We ran r2SCAN meta-GGA on rhombohedral PtSe [R3m, No. 160] (+3% biaxial strain in the (0001) plane, other dimensions held) and found that its mean NN distance is 2.565 Å, its d_min(Se–first shell) is 2.565 Å and its longest center-to-vertex distance in the Se coordination polyhedron is 2.703 Å.

We ran DFT-LDA on trigonal CdP2O6 (cadmium metaphosphate) [P-31m, No. 162] and found that its directionally averaged hole effective mass (harmonic mean) is 1.336 m_e.

When delafossite CuTaN2 [R-3m] (on the lattice of NaTaN2) is calculated with GGA-PBEsol, the directionally averaged hole effective mass (harmonic mean) is 0.916 m_e.

We ran HSE06 hybrid DFT on rhombohedral KFrBr2 [R-3m, No. 166] and found that its volume is 44.4 Å³/atom.

We ran HISS on rock-salt GaN [Fm-3m] (+3% biaxial strain in the (110) plane) and found that its calculated minimum direct band gap is 4.562 eV, its energy difference ΔE with respect to the unstrained lattice is 30.77 meV per atom and its mean in-plane normal stress in the tension-positive convention is 17.20 GPa. When unstrained GaN (wurtzite, P63mc) is measured, the band gap is 3.45 eV (298 K).

When tetragonal Ga2S2Te [I41md, No. 109] (+3% uniaxial strain along [100]) is calculated with GGA-PBEsol, the energy difference ΔE with respect to the unstrained lattice is 3.655 meV per atom and the uniaxial tensile stress (negative in compression) is 1.546 GPa.

We ran r2SCAN+D3(BJ)-ATM on AgHg2I5 [P1] and found that its directionally averaged hole effective mass (harmonic mean) is 1.262 m_e.

When ZrNiSi [P63mc] is calculated with GGA-PBEsol, the volume is 14.9 Å³/atom.

We ran HSE03 on trigonal Nb2Hf2CN3 [P-3m1, No. 164] and found that its calculated electronic band gap is 0.00 eV.

When trigonal Ga3BN3As [P3m1, No. 156] is calculated with AM05, the near-Fermi-level density of states (DOS, window half-width ≈ 0.2 eV) is 0.120 states/eV per atom.

We ran GGA-PBEsol on In6GaAs7 [R3m] (remark: without LO-TO splitting) and found that its highest Γ-point phonon frequency is 245 cm-1.

When tetragonal Ga6CuCa [P4/mmm, No. 123] is calculated with MACE-MPA-0 (machine-learned potential), the B0 is 55 GPa.

We ran r2SCAN meta-GGA on hexagonal AlTa3B8 [P6/mmm, No. 191] and found that its resistivity ρ at 300 K is 15.7 μΩ-cm.

When Ti3Mo3RhCu [R3] is calculated with r2SCAN meta-GGA, the near-Fermi-level density of states (DOS, window half-width ≈ 0.2 eV) is 0.762 states/eV per atom.

When monoclinic ordered Cd0.25Hg0.25Zn0.5Te0.5Se0.5 [P2, No. 3] is calculated with HSE06 hybrid DFT, the ΔEf is -0.59 eV/atom.

We ran r2SCAN meta-GGA on rhombohedral AlGa4N3Sb2 [R3m, No. 160] and found that its lowest Γ-point phonon frequency excluding acoustic modes (imaginary reported as negative) is -29.24 cm-1.